Formula & Symmetry & System & Functional & a-axis lattice constant [angstrom] & b-axis length [angstrom] & c lattice constant [angstrom] & Average of the 12 shortest interatomic distances from the doping site [angstrom] & Atomic volume change ΔΩ/Ω$_{0}$ [%] \\
\hline
Fe4Pt3Ni & C2/m & Co substituting for Pt (next to 8 Fe, 2 Ni and 2 Pt), 8.33% Co & PBEsol & 8.231 & 3.712 & 7.405 & 2.561 & -1.240 \\